Calculations on B out-diffusion at the W(110) surface (boron at 1.8 atoms per nm², moving from its lowest energy minimum at depths of 2.15 to 4.3 Å to its lowest at depths up to 2.15 Å) with RPBE on rescaled rev-vdW-DF2 geometries (remark: not checked against measurements) yield an overall energy barrier without zero-point correction of 1.67 eV. Calculations on N out-diffusion at the Mo(111) surface (3 N adatoms per cell (5.8 per nm²), the least tightly bound one going from its lowest-energy absorbed state 2.15–4.3 Å deep to the lowest-energy one up to 2.15 Å deep, the rest staying on the surface) with RPBE on rescaled rev-vdW-DF2 geometries (remark: not checked against measurements) yield an overall energy barrier without zero-point correction of 1.22 eV. With rev-vdW-DF2//r2SCAN+rVV10, we obtain for the etch step (*O)2SiF2 + HF(g) + NH3(g) → (*O)SiF3 + *OH + NH3(g) (HF breaking the Si-O back bond, with NH3 as the proton's relay) on α-quartz SiO2(0001) with 9.7 F per nm² (1.44 nm² cell) (remark: r2SCAN+rVV10 missed its lab check on barriers; a barrierless path may exist; a better way to the gas may need less; a higher saddle may lie on the way; the saddle covers only a later part of the step) an overall activation barrier including desorption (largest uphill energy difference from any state to a later one) of 0.86 eV. Calculations on the reaction O-H* + Mo(NtBu)2(NMe2)2 → O-Mo(NtBu)2(NMe2)* + HNMe2 (first ligand exchange) on hydroxylated monoclinic HfO2(-111), with 2.3 terminal OH and 2.3 bridging OH per nm² (1.31 nm² cell) with r2SCAN+rVV10 (remark: this method missed its lab check on barriers; no saddle was found; the barrier from the intact adsorbed state is unknown; the path ends above the lowest product, and the step's own rise may be far lower) yield an overall barrier height, largest energy difference between any state and a later, higher one, counting desorption of 0.92 eV. With rev-vdW-DF2//r2SCAN+rVV10, we obtain for the ligand transfer F* + GeCl4 → Cl* + GeFCl3, which hands Cl to a top Al atom (originally bonded to 2 O and 2 F) on fluorinated α-Al2O3(0001), with 10.2 F per nm² (1.37 nm² cell) (remark: r2SCAN+rVV10 missed its lab check on barriers; a more strongly bound state lies off this path; the starting site has a lower form) a maximum energy climb along the path through desorption, from any state to a later one of 0.62 eV. With rev-vdW-DF2, we obtain for outward hopping of H at the Al termination of Al₃Ti(110) (hydrogen at 1.4 atoms per nm², moving from its lowest energy minimum at depths of 2.15 to 5 Å to its lowest at depths up to 2.15 Å) (remark: not checked against measurements) an overall energy barrier without zero-point correction of 0.21 eV, a barrier zero-point correction ΔZPE of -0.01 eV and a pre-exp. factor (300 °C) of 7.6e+12 s⁻¹. Calculations on outward diffusion of C at the Si-terminated MnP-type RhSi(011) surface (axes b < a < c, 1.3 C atoms/nm², from its most stable site 2.15 to 4.3 Å deep to that up to 2.15 Å deep) with r2SCAN+rVV10 on rescaled rev-vdW-DF2 geometries (remark: not checked against measurements; a whole plane shifted sideways, so it may depend on the slab's size) yield an overall energy barrier without zero-point correction of 1.23 eV. Calculations on inward migration of atomic hydrogen at the (100) surface of rhodium (weakest-bound H_ads of 9 per cell (15.5 atoms nm⁻²), starting in the first 2.15 Å below the surface and ending 2.15–4.3 Å below it, both at minimum-energy sites, coadsorbates staying on the surface) with RPBE on rescaled rev-vdW-DF2 geometries (remark: not checked against measurements) yield an overall energy barrier without zero-point correction of 0.35 eV. Calculations on inward migration of atomic boron at the (100) surface of copper (1.7 B/nm², most stable surface site → most stable subsurface site within the top 2.15 Å) with BEEF-vdW on rescaled rev-vdW-DF2 geometries (remark: not checked against measurements) yield an overall energy barrier without zero-point correction of 0.45 eV. With rev-vdW-DF2//r2SCAN+rVV10, we obtain for the reaction N-H* + N-Si(SiCl3)Cl2* → (N)2Si(SiCl3)Cl* + HCl (later ligand exchange; following N-H* + Si2Cl6 → N-Si(SiCl3)Cl2* + HCl; the grafted Si is bonded to one NH of the surface; SiCl3 = trichlorosilyl) on (0001) surface of β-Si₃N₄ covered by 6.0 NH₂ and 6.0 NH per nm² (1.50 nm² surface cell) (remark: r2SCAN+rVV10 missed its lab check on barriers; may be largely strain; other bonds change too; the path ends above the lowest product, and the step's own rise may be far lower; the saddle may be that of another motion) an overall barrier height, largest energy difference between any state and a later, higher one, counting desorption of 1.76 eV.